DFT results

Compound	Symmetry	Case	Method	Remark	Result
wurtzite AlN	P63mc	Ca on Al's site next to Zr on Al's site, charge -1, spin 1/2, about Cs symmetry, nucleus: Al with 4 N at 1.87 to 1.92 Å, 3.0 Å from the atom with the most spin	PBEsol on HSE06 geometries	-	e²qQ/h of ²⁷Al -2.73 MHz; spin density integrated over the atom's Voronoi cell 0.020 electrons
ordered Hf₀.₅Zr₀.₅O₂	No. 7	vacancy–Mg defect pair (V_O–Mg_Hf), O position, neighbour shell 2 Hf + 1 Zr averaging 2.11 Å, spin moment 0 μB at q = +2, 1 μB at q = +1	r2SCAN	one charge is never the lowest (negative U)	configuration coordinate displacement ΔQ for the +2/+1 transition 6.06 amu^½ Å; largest single-atom relaxation between charge states +2 and +1 0.80 angstrom
cubic scandium trialuminide	No. 221	random distribution of Ti on the Sc sublattice, 5.8 defects per 100 lattice sites, i.e. 23% of the Sc sublattice	PBEsol	-	root mean square deviation (RMSD) of atomic positions from the lattice sites 0.03 angstrom; largest principal lattice strain in any cell vs. the perfect crystal at the same volume (±2 points) 0.2 %
cubic RuTi	No. 221	Fe at the Ru position (Fe_Ru)	optB86b-vdW on r2SCAN geometries	not checked against measurements	solution energy of Fe relative to bulk Fe and bulk Ru 0.70 eV
the reaction Rh(MeCp)(chd)* → Rh(chd)* + (MeCp)* on Rh(211) precovered with 11.2 H per nm²	-	1.78 nm² cell, chd: 1,3-cyclohexadiene	harmonic transition-state theory on optB88-vdW//rev-vdW-DF2	the same calculation in rev-vdW-DF2 missed its lab check on clean surfaces' barriers; may be too fast, as any rise to the separated fragments isn't counted	log10(reaction probability per collision from the gas) at 300 °C, site blocking by the layer ignored 0.0
In₂O₃ in the amorphous phase	-	In atom (bonded to 5 O; 3.55 Å from the defect) at interstitial H (charge -1; as H on metal; nearest metals In at 1.9 Å, In at 2.8 Å, In at 2.8 Å, In at 3.1 Å and In at 3.5 Å)	r2SCAN	not checked against measurements; a learned potential made the glass; usually not the lowest form at this charge; without the cell's charged background, about 0.2 eV higher per unit of positive charge; with the core hole its sign may differ	initial-state In 1s core-level shift (CLS) from the mean In binding energy in the defect-free film 0.12 eV; initial-state chemical shift of the In 1s XPS binding energy from the same atom's defect-free value 0.00 eV
bare (010) β-Ga₂O₃	-	reacted HCOOH (split into CHO2 (on Ga) and H (on O)), areal coverage of 0.73 per square nanometer	r2SCAN on r2SCAN+rVV10 geometries	the surface is metastable, as it has a lower form; other products may be lower	change in the vacuum energy level from the adsorbate-free to the adsorbate-covered surface -0.63 eV
amorphous InGaZnO₄ cooled from the melt at 3 K/ps	-	O atom (neighbours Ga at 1.93 Å (which has 4 O), Zn at 1.93 Å (4 O), In at 2.10 Å (5 O), Zn at 2.34 Å (5 O); H at 2.04 Å; 1.78 Å from the defect) at an O vacancy with one H 3.7 Å away (charge -1; as H on metal; the missing O was bonded to 1 In, 1 Ga and 2 Zn; the metals nearest to the vacant site are Ga at 1.2 Å, Ga at 1.7 Å, Ga at 2.8 Å, Zn at 3.0 Å and In at 3.3 Å)	LAK ΔSCF on r2SCAN geometries	not checked against measurements; a learned potential made the glass; it may ionize in a larger cell; metals trap two of the electrons, and in HSE06 such forms are almost never as stable as charge +1; without the cell's charged background, about 0.2 eV higher per unit of positive charge	O 1s binding energy relative to the average for oxygen in the defect-free film -0.80 eV
zinc blende silicon carbide	-	C–C defect pair (C_Si–C_Si), 3C polytype, charge +1, spin 1/2, about Cs symmetry, nucleus: C with 1 C at 1.53 Å and 3 Si at 1.96 to 1.97 Å, 3.15 Å from the atom with the most spin, mean of 2 alike	HSE06	-	carbon-13 contact hyperfine coupling 6.74 MHz; b(¹³C) (where A∥ = a + 2b) 2.81 MHz; spin density integrated over the atom's Voronoi cell 0.025 electrons; Ns↑ − Ns↓ in the atom's PAW sphere 0.001 electrons; p-orbital spin population in the atom's PAW sphere 0.014 electrons
Ta2N	P-31m	Pt on N's site, the lowest of the inequivalent sites	r2SCAN	not checked against measurements	Pt impurity formation energy, referenced to bulk Pt and N₂ 7.31 eV
a-SiO₂ terminated by OH at an areal density of 4.1 nm⁻²	-	band of the bend of OH bonded to Si (mixed with the Si-O stretch of OH bonded to Si; motion of the slab's own bonds; one mode per cell) at the reacting site after the step O-H* + O-Ru(EtCp)* → (O)2Ru* + EtCpH (earlier: Ru(EtCp)(dmpd) binds at O-H and loses dmpd as Hdmpd; dmpd = 2,4-dimethylpentadienyl), slab model with a cell area of 1.5 nm²	PBEsol	not checked against measurements; one small patch, and a learned potential made the glass; the product may have lower forms	IR intensity per cell with the field normal to the surface 110 km/mol
ZnSnO₃ glass	-	reaction Zn-O + NH3 → Zn-NH2 + H-O of one molecule with one Zn-O bond, scission of one typical 1.91 Å bond, first shell of attacked Zn: 4 O, of departing O: 2 Zn + 1 Sn, O-centered angles involving this bond 103° and 117°	PBE0-D3(BJ) on r2SCAN+rVV10 geometries	a learned potential made the glass	computed gamma-point energy gap of the simulation cell before exposure to the molecule 3.13 eV; computed band gap Eg of the simulation cell (Γ point, pre-reactive complex) 3.06 eV; computed E_LUMO − E_HOMO at Γ for the TS cell 3.07 eV; computed supercell band gap at Γ in the product state 3.11 eV
bare Pnma-NiSi(010) (shortest cell edge along b)	-	surface Ni atom (bonded to 4 Si, and to Cl of the adsorbate; 0.1 Å above the adsorbate-free surface's top heavy atom) beside intact adsorbed WCl5, areal coverage of 0.89 per square nanometer	r2SCAN on r2SCAN+rVV10 geometries	the thin slab distorts; the surface is metastable, as it has a lower form; at best metastable, as a reacted form is lower	atoms-in-molecules (AIM) charge on Ni in the ground state -0.32 e; QTAIM charge of Ni in the presence of the core hole, including the hole's charge 0.05 e
*HCOOH → *HCOO + *H on Mo(110) predosed with iodine to 5.3 atoms nm⁻²	-	periodic surface cell of 1.12 square nanometres	rev-vdW-DF2	the layer rearranges into a higher form than its reference, and a lower one may exist	length of the breaking O-H bond in the transition state 1.27 angstrom; transition-state imaginary-mode wavenumber with immobile slab atoms, sign dropped 1177 cm-1; transition-state net Bader charge of the adsorbate -0.49 e; ZPVE correction to the forward barrier height -0.16 eV
amorphous In-Ga-Zn oxide (In:Ga:Zn = 3:2:1)	-	O atom (bonded to 2 In, 1 Ga and 1 Zn; 3.97 Å from the defect) at an O vacancy holding two H (charge +2; as one H on metal and a hydroxyl; the missing O was bonded to 2 In and 1 Ga; nearest metals In at 2.0 Å, In at 2.1 Å, Ga at 2.8 Å, Ga at 3.0 Å and Ga at 3.4 Å)	r2SCAN	such values missed their lab check; a learned potential made the glass	C_Q (e²qQ/h) of ¹⁷O -2.71 MHz; EFG asymmetry parameter η 0.81
slab model of the orthorhombic Pbcn HfO₂ (111) surface (free-standing, 5 cation layers)	-	4.9 × 5.7 × 5.2 Å cell setting, -1.5% equibiaxial strain, adsorbate-free	r2SCAN+rVV10	not checked against measurements; it may have no barrier to the lower form; only metastable	mean QTAIM charge of the cations in cation plane 1 from the surface with the higher vacuum level 2.61 e; mean QTAIM charge of the cations in cation plane 2 from the surface with the higher vacuum level 2.66 e; mean QTAIM charge of the cations in cation plane 3 from the surface with the higher vacuum level 2.66 e; mean QTAIM charge of the cations in cation plane 4 from the surface with the higher vacuum level 2.66 e; mean QTAIM charge of the cations in cation plane 5 from the surface with the higher vacuum level 2.63 e
α-Al2O3	R-3c	Ge on Al's site next to Zr on Al's site, charge 0, atom: Zr with 6 O at 2.05 to 2.14 Å and 1 Ge at 2.55 Å, part of the defect	HSE06 ΔSCF on r2SCAN geometries	such values missed their lab check, which had only other elements	Zr 3d core-level shift with respect to Zr_Al in the +1 charge state -2.08 eV
gas-phase abstraction Ir(cod)Cp + H → Ir(cyclo[CH2CH2CHCHCH2CHCHCH])Cp + H2	-	cod: 1,5-cyclooctadiene	ωB97M-V//ωB97X-D3(BJ)	-	Eckart tunneling correction factor for the highest transition state at 100 °C 3; Eckart tunneling correction factor for the highest transition state at 200 °C 2; Eckart tunneling correction factor for the highest transition state at 300 °C 1.6; Eckart tunneling correction factor for the highest transition state at 400 °C 1.4
amorphous InZnO_x (In/Zn = 1/2)	-	In atom (bonded to 5 O; 3.95 Å from the defect) at an O vacancy holding two H (charge +2; as one H on metal and a hydroxyl; the missing O was bonded to 2 In and 2 Zn; nearest metals In at 2.1 Å, Zn at 2.1 Å, Zn at 2.4 Å, In at 2.8 Å and Zn at 3.0 Å)	r2SCAN	such values missed their lab check, which had only other elements; a learned potential made the glass	quadrupole coupling constant C_Q of ¹¹⁵In -239 MHz; EFG asymmetry parameter η 0.77
amorphous InGaO_x (In/Ga = 2/1)	-	O atom (bonded to 3 Ga; to 1 In and 3 Ga without the defect; 2.64 Å from the defect) at an O vacancy with one H 4.1 Å away (charge -1; as H on metal; the missing O was bonded to 1 In and 2 Ga; the metals nearest to the vacant site are In at 1.6 Å, In at 1.6 Å, In at 2.9 Å, In at 3.2 Å and Ga at 3.5 Å)	HSE06 on r2SCAN geometries	such values missed their lab check; a learned potential made the glass; metals trap two of the electrons, and in HSE06 such forms are almost never as stable as charge +1	C_Q (e²qQ/h) of ¹⁷O 3.56 MHz
amorphous multicomponent oxide with In, Ga and Zn cations in a mole ratio of 1:3:6	-	O atom (bonded to 1 Ga and 2 Zn; 2.69 Å from the defect) at an O vacancy with one H 4.0 Å away (charge -1; as H on metal; the missing O was bonded to 2 Ga and 2 Zn; the metals nearest to the vacant site are Ga at 1.3 Å, Zn at 1.8 Å, Zn at 2.0 Å, Zn at 3.1 Å and Ga at 3.6 Å)	LAK on r2SCAN geometries	such values missed their lab check; a learned potential made the glass; metals trap two of the electrons, and in HSE06 such forms are almost never as stable as charge +1; includes a lasting rearrangement of the glass	C_Q (e²qQ/h) of ¹⁷O 5.20 MHz
(110) BaTiO₃/BaSnO₃ perovskite SL	-	3 and 1 cation planes in turn, stress-free, space group Pmm2, pseudocubic axes a ≤ b	LDA	the same calculation in PBEsol on the r2SCAN+rVV10 structure missed its lab check	high-frequency dielectric constant along a 5.79; ε∞ along b 5.79; ε∞ (E ∥ c) 5.43
trigonal Ni₂Al₃	No. 164	interstitial Cl (Clᵢ), in 1 bar HCl + 1 bar H₂, provided no compound precipitates	PBEsol on rescaled r2SCAN geometries	not checked against measurements; the lowest interstitial has a host atom off its site, which may take a high barrier to reach; in the undisturbed crystal it would dissolve less, bind to vacancies much more strongly and perhaps move faster	log10 of the equilibrium concentration of dissolved Cl in atoms per host atom at 100 °C -39.7; log10 of the equilibrium concentration of dissolved Cl in atoms per host atom at 400 °C -23.9; log10 of the equilibrium concentration of dissolved Cl in atoms per host atom at 800 °C -16.5
GaN(10-10), with one OH on each top Ga and one H on each top N, after replacing 1.0 OH per nm² by Br	-	0.99 nm² cell	rev-vdW-DF2//r2SCAN+rVV10	-	surface-modification-induced change in vacuum level relative to the electrostatic potential at the slab center 0.26 eV
hexagonal tantalum nitride	No. 187	freestanding 0.72 nm (0001) film, 5 atomic layers, Ta-terminated on both sides, ordered H adlayer of 6.7 atoms/nm² on the top surface	PBEsol on rescaled r2SCAN geometries	functionals differ widely on its moments	maximum magnetic moment per atomic site 0.00 Bohr magnetons
bare (001) surface of monoclinic ZrO₂	-	O atom (in C5H7O2; bonded to C, and to Zr of the surface; accepting an H bond from O) of reacted acetylacetone (enol) (split into C5H7O2 (on Zr) and H (on O)), areal coverage of 0.93 per square nanometer	PBEsol ΔSCF on r2SCAN+rVV10 geometries	not checked against measurements; the surface is metastable, as it has a lower form; other products may be lower	core-level shift (CLS) of O 1s with respect to O bound to C in the free acetylacetone molecule 0.49 eV
diamond-cubic Ge	Fd-3m	In on Ge's site next to interstitial F, at the measured lattice, charge 0, atom: F with 1 Ge at 1.85 Å and 1 In at 2.14 Å, part of the defect	HSE06 ΔSCF on r2SCAN geometries	such values missed their lab check, which had only other elements; one k-point can split like atoms by about 0.3 eV	F 1s binding energy minus that of interstitial fluorine in charge state -1 3.03 eV
an α-In2Se3-type monolayer of GaInSeTe2 (Te-Ga-Se-In-Te from the bottom)	-	the polar form is the one with its fourfold metal below, lowest form kept from a search in a 1×1 cell, on the polar form's lattice, space group P3m1	r2SCAN+rVV10	not checked against measurements; only roughly relaxed, and may have returned to the polar or another known form	magnitude of the electrostatic potential drop across it 1.12 V; thickness from atomic positions (z_max − z_min) 6.71 angstrom
diamond cubic Si	Fd-3m	Se on Si's site next to interstitial Cl, charge 0, spin 1/2, about Cs symmetry, nucleus: Si with 3 Si at 2.34 to 2.35 Å and 1 Se at 2.41 Å, 4.15 Å from the atom with the most spin	HSE06	probably depends on the cell's size; sensitive to the k-mesh; the isotropic part lacks core polarization	smallest-magnitude principal value of the ²⁹Si hyperfine tensor 0.60 MHz; ²⁹Si principal hyperfine coupling constant (intermediate in magnitude) 0.73 MHz; ²⁹Si HF tensor principal value Aii (largest in magnitude) -16.5 MHz
β-Si₃N₄(0001) (NH₂: 6.0/nm², NH: 6.0/nm²)	-	reaction N-GaEt2* + N2H4 → N-GaEt(NHNH2)* + C2H6 (co-reactant's ligand exchange; following N-H* + GaEt3 → N-GaEt2* + C2H6; the grafted Ga is bonded to one N and one NH2 of the surface), computational cell spanning 1.50 nm^2	RPBE//r2SCAN+rVV10	not checked against measurements	initial-state adsorption energy ΔE_ads (negative if energetically favourable) -0.07 eV; reaction energy from separated reactants to separated products -0.61 eV; reaction energy at the best site found, after byproduct desorption and relative to the separated reactants -1.06 eV; net energy change for adsorption plus surface reaction, starting from separated reactants and excluding product desorption -0.42 eV; E_des of the gas-phase product -0.19 eV
solid Re(Me)4O	-	molecular solid crystallizing in C2/c, primitive cell containing 2 formula units	PBE0-D4//rev-vdW-DF2	the same calculation in rev-vdW-DF2 missed its lab check on differences between like compounds	sublimation energy at 0 K without ZPE 75.6 kJ mol⁻¹; ΔH_sub(298 K) 69.6 kJ mol⁻¹; dispersion component (D4) of the static energy of sublimation 72.1 kJ mol⁻¹
interstitial H atom near the interface of HfO₂ with GaAs(110)	-	0.0 Å into the GaAs from interface 2, the lower (110) face of GaAs against HfO2, bonded to 1 H at charge +1, bonded to 1 Hf at charge -1	r2SCAN	one site in one model; the defect moves or rebonds away from this site; the same calculation in HSE06 missed its lab check	effective electron correlation energy, U_eff, of the defect in charge state 0 -0.65 eV